- Cs2Cu7Sb2 [P321]: vdW-DF3-opt2 magnetic moment 0.00 Bohr magnetons per atom
- Pd3Cu2S [P4132]: r2SCAN magnetic moment 0.00 Bohr magnetons per atom
- Ag₂Zr₅H₈ [I4/mmm]: PBEsol magnetic moment 0.00 Bohr magnetons per atom
- Sc₁₅GdO₂₄ [Pm]: r2SCAN (remark: the magnetic order is undecided) magnetic moment 0.17 Bohr magnetons per atom
- InYS₂ [C2/m]: r²SCAN+rVV10 magnetic moment 0.00 Bohr magnetons per atom
- Ba₆BiScB₆O₁₈ [R3̄]: r²SCAN+rVV10 magnetic moment 0.00 Bohr magnetons per atom
- LiBa4B3N6 [Im-3m]: PBEsol magnetic moment 0.00 Bohr magnetons per atom
- GaZn₄K [P6̄m2]: r²SCAN+rVV10 magnetic moment 0.00 Bohr magnetons per atom
- PaPt2In [Pnma]: r2SCAN magnetic moment 0.00 Bohr magnetons per atom
- Tl3SbTe3 [P213]: r²SCAN+rVV10 magnetic moment 0.00 Bohr magnetons per atom
- Bi₁₈In₅Zr₃₀O [P3̄1m]: r2SCAN magnetic moment 0.00 Bohr magnetons per atom
- Mg₃Nd₆GeSe₁₄ [P3]: r2SCAN (remark: 4f moments left out) magnetic moment 0.00 Bohr magnetons per atom
- Zn₃Hg₃Se₄S₂ [P4̄2₁m]: r²SCAN+rVV10 magnetic moment 0.00 Bohr magnetons per atom
- GaAs₃O₆ [P31c]: HSE06 magnetic moment 0.00 Bohr magnetons per atom
- CaY6Mn5O18 [P1]: r²SCAN+U magnetic moment 0.63 Bohr magnetons per atom
- SrSc7As4S4 [Pmmm]: r2SCAN magnetic moment 0.00 Bohr magnetons per atom
- AuYGe [P6₃mc]: r2SCAN magnetic moment 0.00 Bohr magnetons per atom
- PdPr₄O₇ [C2/m]: r²SCAN+rVV10 (remark: 4f moments left out) magnetic moment 0.00 Bohr magnetons per atom
- TaSeO₃F₃ [P3]: r²SCAN+rVV10 magnetic moment 0.00 Bohr magnetons per atom
- Co₃Fe₉Zr₄Hf₂ [P3̄m1]: r2SCAN magnetic moment 1.17 Bohr magnetons per atom
- pyrochroite MnO₂H₂ [P3̄m1]: r²SCAN+U+rVV10 magnetic moment 0.00 Bohr magnetons per atom
- La₄LiKGe₂Te₃ [P3m1]: r2SCAN magnetic moment 0.00 Bohr magnetons per atom
- C₂SF₆ [P1̄]: r²SCAN+rVV10 magnetic moment 0.00 Bohr magnetons per atom
- CuGa₂Se₄O₁₂ [P2₁/c]: r²SCAN+U+rVV10 (remark: the magnetic order is undecided) magnetic moment 0.00 Bohr magnetons per atom
- ordered BeSe₀.₃₇₅S₀.₆₂₅ [Cm]: HSE06 magnetic moment 0.00 Bohr magnetons per atom
- Pt₆CaNa₂CsB₂ [P6/mmm]: r2SCAN magnetic moment 0.00 Bohr magnetons per atom
- OsNi₁₃O₁₄ [R3̄]: r²SCAN+U magnetic moment 0.07 Bohr magnetons per atom
- BeCo₂Mo₂Si [Cmcm]: r2SCAN magnetic moment 0.33 Bohr magnetons per atom
- Sc3Zr2Pt3 [P63/mcm]: r2SCAN (remark: the magnetic order is undecided) magnetic moment 0.00 Bohr magnetons per atom
- CrTiN2 [I41/amd]: revTPSS magnetic moment 0.53 Bohr magnetons per atom
- TaRuO₅ [Cc]: r2SCAN magnetic moment 0.00 Bohr magnetons per atom
- orthorhombic FeLaO₃ [Pnma]: r2SCAN magnetic moment 0.00 Bohr magnetons per atom [lab value: saturation moment per atom = 0.0088 μB (orthorhombic perovskite, single crystal, in a saturating field, weak ferromagnetic moment of canted antiferromagnet)]